First-principles data

At the PBE0-D3(BJ)//ωB97X-D3(BJ) level, the gas-phase ion-pair formation e⁻ + TiCl4(NMe3) → TiCl4⁻ + NMe3⁺ + e⁻ (remark: not checked against measurements) shows a thermochemical threshold energy at 0 K of 5.43 eV. At the ωB97M-V//ωB97X-D3(BJ) level, the gas-phase dissociative ionization e⁻ + Ta(NtBu)(NMe2)2 → Ta(NtBu)(NMe2) + NMe2⁺ + 2 e⁻ (remark: not checked against measurements; a ground state's spin is unsure; the ion is taken intact, though it has a lower isomer) shows a thermochemical threshold energy at 0 K of 12.75 eV. At the transition-state theory on r²SCAN+rVV10 level, the reaction HfCl4 → HfCl3* + Cl* on bare W(110) (1.13 nm² cell, gas at 10 Pa) (remark: this method missed its lab check on sticking probabilities) shows a Arrhenius activation energy of the reaction from the adsorbed state (250 °C) of 0.07 eV, a log10 of the prefactor of the reaction from the adsorbed state in s⁻¹ (250 °C) of 12.2, a log10 of the rate constant of the reaction from the adsorbed state in s⁻¹ (250 °C) of 11.5 and a log10 of the forward rate per site in s⁻¹, ignoring the reverse reaction (250 °C) of 4.1. According to r²SCAN+rVV10, an N atom (in F4H3MoN2; bonded to 2 H and N; donating an H bond to F) of the adsorbed product of the step N-MoF5* + N2H4 → N-MoF4(NHNH2)* + HF (earlier: MoF6 binds at N-H and loses F as HF) on (0001) face of beta-Si3N4 bearing 6.0 NH2 and 6.0 NH species per square nanometre (at a coverage of 0.67/nm²) (remark: the product may have lower forms) has a shortest bond length N-H of 1.01 Å, a longest bond length N-H of 1.02 Å, a bond length N-N of 1.38 Å, a hydrogen-bond length from H to its acceptor (donated to F) of 1.94 Å and a height above the adsorbate-free surface's top heavy atom of 4.0 Å. According to r²SCAN, the O-site N dopant in amorphous InGaZnO (In/Ga/Zn = 1/3/2) (at the oxygen site bound to gallium at 1.84 and 1.85 Å and to zinc at 1.99 Å before defect formation) (remark: a learned potential made the glass; not checked against measurements, and a related check on crystals missed; the RPA puts such levels lower in energy; one site in one model) has a transition level below conduction band (+1/-1) of 0.88 eV. According to r²SCAN, an O atom (neighbours Zn at 1.94 Å (which has 3 O), Zn at 1.97 Å (4 O), Zn at 2.00 Å (4 O), Zn at 2.12 Å (5 O); 3.02 Å from the defect) at an O vacancy (charge +1; the missing O was bonded to 1 In, 1 Ga and 2 Zn; nearest metals Zn at 1.8 Å, Zn at 1.9 Å, Ga at 2.3 Å, In at 2.5 Å and Zn at 2.8 Å) in amorphous indium gallium zinc oxide with an atomic ratio of In:Ga:Zn = 1:3:6 (remark: a learned potential made the glass; this form is never the stable one in HSE06) has a net s spin on the atom (in its PAW sphere) of 0.005 electrons and a net p spin on the atom (in its PAW sphere) of 0.049 electrons. At the r²SCAN level, a Zn atom (bonded to 4 O; 3.31 Å from the defect) at interstitial H (charge -1; as a hydroxyl; nearest metals Ga at 2.5 Å, Ga at 2.7 Å, In at 2.7 Å, Ga at 3.3 Å and Zn at 3.3 Å) in InGaZnO4 in a low-density amorphous state at 5.24 g/cm³ (remark: not checked against measurements; a learned potential made the glass; metals trap two of the electrons, and in HSE06 such forms are almost never as stable as charge +1; includes a lasting rearrangement of the glass; without the cell's charged background, about 0.2 eV higher per unit of positive charge; with the core hole its sign may differ) shows an initial-state Zn 1s binding-energy shift (relative to its element's mean in the defect-free film) of 0.20 eV and an initial-state Zn 1s binding-energy shift (relative to the same atom without the defect) of 0.01 eV. According to PBEsol on r²SCAN geometries, interstitial boron atom at an I₂-type stacking fault on (0001) in Re (P63/mmc) (remark: not checked against measurements) has a segregation energy (on the lowest site in the fault, negative if bound) of 0.029 eV. According to vdW-DF2, atomic Cl adsorbed on Ir(111), with a quarter layer of O in fcc hollows (2×2) (surface coverage 0.98 /nm²) has a shortest bond from adsorbate Cl to surface Ir of 2.37 Å. At the r²SCAN ΔSCF on r²SCAN+rVV10 geometries level, a C atom (in C2H5; bonded to 2 H and C, and to Ga of the surface) of reacted ZnEt2 (split into C2H5Zn (on As) and C2H5 (on Ga)) on bare GaAs(110) surface (at a coverage of 0.74/nm²) (remark: not checked against measurements; other products may be lower) shows a core-level C 1s binding-energy shift (relative to C bonded to 2 H, C and Zn in gaseous ZnEt2) of -1.34 eV, an initial-state part of the C 1s shift (relative to C bonded to 2 H, C and Zn in gaseous ZnEt2) of 0.59 eV and a final-state (screening) part of the C 1s shift (relative to C bonded to 2 H, C and Zn in gaseous ZnEt2) of -1.93 eV. According to scalar-relativistic ωB97M-V, an isolated O⁰–Ru⁰ atom pair (lowest electronic state found, classical scattering, repulsive part of the potential, vs. center-of-mass energy) (remark: not checked against measurements) has a momentum-transfer cross section (at 100 eV) of 2.44 Å², a momentum-transfer cross section (at 300 eV) of 1.54 Å², a momentum-transfer cross section (at 1000 eV) of 0.809 Å² and a momentum-transfer cross section (at 3000 eV) of 0.368 Å². At the optB88-vdW//r²SCAN+rVV10 level, the reaction Si-H* + MoOCl4 → Si-Cl* + MoHOCl3 on SiC (4H polytype, (0001) surface, one H bound to each top Si) (0.98 nm² of surface per supercell) (remark: not checked against measurements; on the hexagonally stacked one of this polytype's two terraces) shows a reaction energy (from the separated reactants to the adsorbed products) of -0.75 eV, a reaction energy (from the separated reactants to the separated products) of -0.28 eV and a desorption energy of the gaseous product of 0.46 eV. According to ωB97M-V/C-PCM//B3LYP-D4, In–Sb hydrolysis (cluster: InCl2(H2O)-SbH2, model for: InSb, reagent and solvent: water) (pure-water hydrolysis, 3 explicit water molecules added) (remark: this method missed its lab check; includes the metal's uptake of water; the metal may hold too few waters) has a Gibbs energy of the reactant complex relative to the separated reactants (25 °C) of 2.4 kJ/mol, a Gibbs energy of the first transition state relative to the separated reactants (H transfer, 25 °C) of 134.5 kJ/mol, a Gibbs energy of the intermediate relative to the separated reactants (with the bond whole and no new group other than water on the metal, 25 °C) of 69.4 kJ/mol, a Gibbs energy of the second transition state relative to the separated reactants (In-Sb breaks, 25 °C) of 70.4 kJ/mol and a Gibbs energy of the product complex relative to the separated reactants (25 °C) of 66.7 kJ/mol. According to rev-vdW-DF2, the reaction CH3C(CH)O* → CH3C(C)O* + H* on Ru(10-15) (remark: this method missed its lab check) has an activation barrier from the adsorbed reactant of 0.02 eV. According to optB88-vdW//rev-vdW-DF2, C2H2 adsorbed on Pt(111) (remark: the same calculation in rev-vdW-DF2 missed its lab check on binding energies) has a harmonic free energy of adsorption at 10 Pa (200 °C) of -1.25 eV, a harmonic free energy of adsorption at 10 Pa (300 °C) of -0.99 eV and a harmonic free energy of adsorption at 10 Pa (400 °C) of -0.73 eV. According to r²SCAN+rVV10, an isolated Ru adatom on Ta(110) whose top layer contains Cu at a fraction of 1/4 (remark: the added element's arrangement is assumed) has a distance to the nearest Ta atom (at the easiest hop's saddle) of 2.33 Å, a height above the clean surface's outermost atom (at the easiest hop's saddle) of 1.74 Å, a Bader charge (at the easiest hop's saddle) of -0.78 e and a magnitude of its Hirshfeld spin moment (at the easiest hop's saddle) of 0.00 μB. According to r²SCAN (VASP), In-site Ti at the (111) ISF in InP (F-43m) (charge state +1, relative to its bulk site on the lower-energy side of the polar fault) (remark: not checked against measurements; uncertain by about 0.005 eV from the potential step across the fault) has a site energy (0.4 Å from the fault's middle towards the cation face, in hexagonal stacking) of -0.027 eV, a site energy (3.0 Å from the fault's middle towards the anion face, in hexagonal stacking) of -0.011 eV, a site energy (3.9 Å from the fault's middle towards the cation face, in cubic stacking) of -0.003 eV and a site energy (10.7 Å from the fault's middle towards the cation face, in cubic stacking) of 0.001 eV. According to scalar-relativistic PBE0, an isolated Sr⁰–Mo⁰ atom pair (lowest electronic state found, relative to the separated-atom limit) (remark: not checked against measurements; the basis may hold a barely bound electron too tightly) has an interaction energy (0.35 Å apart) of 6574.6 eV. At the HSE06 level, interstitial O in amorphous In-Ga-Zn oxide (In:Ga:Zn = 5:1:3) (at a site where it rests at charge 0 as a peroxide ion, with O bonded to Zn at 2.02 Å, Zn at 2.03 Å, In at 2.40 Å, and O bonded to In at 2.13 Å, In at 2.14 Å, Fermi level at the conduction band minimum, against ½O2) (remark: a learned potential made the glass; not checked against measurements, and a related check on crystals missed; a single hole may be bound too weakly; one site in one model; includes a lasting rearrangement of the glass) shows a formation energy (charge -1) of 0.58 eV. According to LAK on r²SCAN geometries, a Zn atom (bonded to 4 O; 3.46 Å from the defect) at an O vacancy (charge +2; the missing O was bonded to 2 In and 1 Zn; nearest metals In at 2.0 Å, In at 2.1 Å, Zn at 2.8 Å, Zn at 3.3 Å and Zn at 3.5 Å) in amorphous In-Zn oxide (In:Zn = 1:1) (remark: such values missed their lab check; a learned potential made the glass) has a quadrupole coupling C_Q of ⁶⁷Zn of 28.4 MHz. At the GGA-PBEsol level, wurtzite Al0.75Sc0.25N with oxygen substituted on 6.25% of anion sites and a compensating cation-vacancy concentration of 2.08% of cation sites ((0001) monodomain film, in-plane biaxial strain -3%, a single quasi-random Al35Sc12N45O3 configuration) (remark: the same calculation in r2SCAN+rVV10 missed its lab check) shows a piezoelectric constant d33,f of a clamped film (along its normal) of 4.61 pm/V. According to HSE06, a vacancy of Si next to interstitial H in diamond cubic Si (Fd-3m) (charge -1, spin 1, about C3v symmetry, nucleus: Si with 4 Si at 2.36 to 2.37 Å, 2.37 Å from the atom with the most spin, mean of 6 alike) (remark: the ground state is unsure; the isotropic part lacks core polarization) has an isotropic ²⁹Si hyperfine coupling a of -10.9 MHz and an axial ²⁹Si hyperfine coupling b (A∥ = a + 2b) of -2.23 MHz. According to r²SCAN, interstitial N in PtAl (P213) (remark: not checked against measurements) has a formation energy relative to that of N's most stable site (extreme Pt-rich limit, where a native defect costs no energy) of 0.00 eV, a formation energy relative to that of N's most stable site (extreme Al-rich limit, where a native defect costs no energy) of 1.09 eV and a formation energy relative to that of N's most stable site (chemical potentials midway between their two extremes) of 0.11 eV. According to transition-state theory on rev-vdW-DF2//r²SCAN+rVV10, the reaction O-H* + Mo(NtBu)2(NMe2)2 → O-Mo(NtBu)2(NMe2)* + HNMe2 (Mo(NtBu)2(NMe2)2 = bis(tert-butylimido)bis(dimethylamido)molybdenum) on Cu2O(100) with a bridging OH density of 5.6 nm⁻², as a model of the native oxide on Cu (A = 1.43 nm², P = 10 Pa) (remark: this method missed its lab check on sticking probabilities) has a log10 of the net rate per site in s⁻¹, ignoring competing reactions (150 °C) of 1.3, a log10 of the net rate per site in s⁻¹, ignoring competing reactions (250 °C) of -0.1, a log10 of the net rate per site in s⁻¹, ignoring competing reactions (350 °C) of -1.1 and a log10 of the net rate per site in s⁻¹, ignoring competing reactions (450 °C) of -1.8.